Zn2PdNb, film with its surfaces parallel to the (110) planes, thickness: approx. 8 Å, indexing: ordered cell, substitution: Ta for outermost Nb
functional: HSE06
workfunction: 4.4 eV